Calculated properties

Au7InAl2 (I4/mmm) was studied in r²SCAN, where its mean Bader basin volume (Au) equals 22.4 Å³, its mean Bader basin volume (In) equals 15.8 Å³ and its mean Bader basin volume (Al) equals 5.6 Å³. Within r²SCAN, MgIrGe2 (Cmcm) is found to have a mean Bader basin volume (Mg) of 6.0 Å³, a mean Bader basin volume (Ir) of 24.6 Å³ and a mean Bader basin volume (Ge) of 18.0 Å³. LaNiPdGa (P-6m2) was studied in r²SCAN, where its mean Bader basin volume (La) equals 22.6 Å³, its mean Bader basin volume (Ni) equals 16.6 Å³, its mean Bader basin volume (Pd) equals 21.3 Å³ and its mean Bader basin volume (Ga) equals 17.6 Å³. MnRh2Ir (I4/mmm) was studied in r²SCAN, where its mean Bader basin volume (Mn) equals 9.6 Å³, its mean Bader basin volume (Rh) equals 14.5 Å³ and its mean Bader basin volume (Ir) equals 16.7 Å³. Within r2SCAN+rVV10, BaInAsO (Pmc21) is found to have a mean Bader basin volume (Ba) of 29.5 Å³, a mean Bader basin volume (In) of 21.2 Å³, a mean Bader basin volume (As) of 42.6 Å³ and a mean Bader basin volume (O) of 17.2 Å³. KIn5Se8 (C2/m) was studied in r2SCAN+rVV10, where its mean Bader basin volume (K) equals 23.5 Å³, its mean Bader basin volume (In) equals 17.9 Å³ and its mean Bader basin volume (Se) equals 33.2 Å³. Within r2SCAN+rVV10, Y5AsTe5 (C2/m) is found to have a mean Bader basin volume (Y) of 16.5 Å³, a mean Bader basin volume (As) of 35.9 Å³ and a mean Bader basin volume (Te) of 42.9 Å³. Within r²SCAN, AgHgRhCl6 (P-31c) is found to have a mean Bader basin volume (Ag) of 20.0 Å³, a mean Bader basin volume (Hg) of 20.4 Å³, a mean Bader basin volume (Rh) of 13.2 Å³ and a mean Bader basin volume (Cl) of 26.2 Å³. MgCuP (F-43m) was studied in r²SCAN, where its mean Bader basin volume (Mg) equals 5.7 Å³, its mean Bader basin volume (Cu) equals 15.9 Å³ and its mean Bader basin volume (P) equals 27.1 Å³. Zr2Mn3Ga (R-3m) was studied in r²SCAN, where its mean Bader basin volume (Zr) equals 16.5 Å³, its mean Bader basin volume (Mn) equals 16.4 Å³ and its mean Bader basin volume (Ga) equals 18.6 Å³. Within r2SCAN+U, FeTaO4 (C2/m) is found to have a mean Bader basin volume (Fe) of 7.8 Å³, a mean Bader basin volume (Ta) of 9.5 Å³ and a mean Bader basin volume (O) of 14.5 Å³. Within r²SCAN, Chevrel phase ErMo6S8 is found to have a mean Bader basin volume (Er) of 15.8 Å³, a mean Bader basin volume (Mo) of 13.2 Å³ and a mean Bader basin volume (S) of 22.0 Å³.